DFT results

## NbW3Te8 (No. 25)
rev-vdW-DF2 results
remark: doubtful
density of states within about 0.4 eV of the Fermi level: 0.313 states/eV per atom

## CoZn5O6 (No. 156)
DFT-PBEsol results
remark: doubtful
density of states within about 0.4 eV of the Fermi level: 0.182 states/eV per atom
spin polarisation near the Fermi level: -81.54 %

## Fe2PtNi9 (No. 65), uniaxially strained by +1.6% along [100], zero transverse strain
DFT-PBEsol results
density of states within about 0.4 eV of the Fermi level: 1.105 states/eV per atom
spin polarisation near the Fermi level: -51.58 %
largest spin moment on one atom: 2.838 μB
energy relative to the unstrained cell: 2.914 meV/atom
uniaxial stress, positive in tension: 5.636 GPa

## NiO (No. 129)
r2SCAN+rVV10 results
density of states within about 0.4 eV of the Fermi level: 0.654 states/eV per atom

## TaWCrAsP2 (Cm)
DFT-PBE results
density of states within about 0.4 eV of the Fermi level: 0.570 states/eV per atom

## ZrMo5N6 (No. 12), fixed ZrTi5N6 cell
r2SCAN+rVV10 results
density of states within about 0.4 eV of the Fermi level: 0.502 states/eV per atom

## ZrTi7Si8 (No. 38), (100)-plane biaxial strain: -2.4%
LDA (VWN) results
density of states within about 0.4 eV of the Fermi level: 0.599 states/eV per atom

## HfW2TiO8 (P2/m)
DFT-PBEsol results
density of states within about 0.4 eV of the Fermi level: 0.524 states/eV per atom

## CrMoN2 (No. 194), P-3m1 site ordering, fraction of unlike pairs = 25%
DFT-PBE results
remark: doubtful
density of states within about 0.4 eV of the Fermi level: 0.635 states/eV per atom
energy relative to the P3m1 order with 12% unlike pairs: 15.20 meV/atom

## Au4Al5Zn3 (No. 111)
DFT-PBE results
density of states within about 0.4 eV of the Fermi level: 0.345 states/eV per atom

## TiReS4 (No. 164), fixed WReS4 cell
optB88-vdW results
remark: doubtful
density of states within about 0.4 eV of the Fermi level: 0.562 states/eV per atom

## Te (No. 12)
DFT-PBEsol results
density of states within about 0.4 eV of the Fermi level: 0.550 states/eV per atom
energy relative to the P3221 structure: 21.53 meV/atom

## Nb2TiTaO8 (No. 47)
DFT-PBE results
density of states within about 0.4 eV of the Fermi level: 0.491 states/eV per atom

## Sb2TaOsO8 (No. 82)
revPBE results
density of states within about 0.4 eV of the Fermi level: 0.243 states/eV per atom
spin polarisation near the Fermi level: -20.51 %
largest spin moment on one atom: 0.341 μB

## Be12Co (I4/mmm), -1.5% biaxial strain in the (001) plane
DFT-r2SCAN results
density of states within about 0.4 eV of the Fermi level: 0.156 states/eV per atom

## Ir4CoCu4Al7 (No. 35), (100)-plane biaxial strain: -2.25%
DFT-r2SCAN results
density of states within about 0.4 eV of the Fermi level: 0.244 states/eV per atom
spin polarisation near the Fermi level: -27.25 %
largest spin moment on one atom: 2.205 μB

## Ta2Si4C5 (No. 166), under 3 GPa pressure
DFT-r2SCAN results
density of states within about 0.4 eV of the Fermi level: 0.165 states/eV per atom

## MnSe (No. 216), FM state
AM05 results
density of states within about 0.4 eV of the Fermi level: 0.650 states/eV per atom
spin polarisation near the Fermi level: -26.10 %
largest spin moment on one atom: 4.221 μB

## TaW3S8 (No. 25), under 2 GPa pressure
PBE+D3(BJ) results
density of states within about 0.4 eV of the Fermi level: 0.217 states/eV per atom

## Nb2Ti6Si7Ge (No. 47)
DFT-r2SCAN results
density of states within about 0.4 eV of the Fermi level: 0.551 states/eV per atom

## AgPd6AuSn4 (No. 12), +2% biaxial (001) strain at constant perpendicular cell length
DFT-PBE results
density of states within about 0.4 eV of the Fermi level: 0.354 states/eV per atom

## Li4GaBSb2 (No. 166), under 3 GPa pressure
DFT-PBE results
density of states within about 0.4 eV of the Fermi level: 0.228 states/eV per atom

## YB12 (No. 225)
rSCAN results
remark: doubtful
density of states within about 0.4 eV of the Fermi level: 0.072 states/eV per atom

## WNbS3Te (No. 187)
DFT (LDA) results
remark: doubtful
density of states within about 0.4 eV of the Fermi level: 0.398 states/eV per atom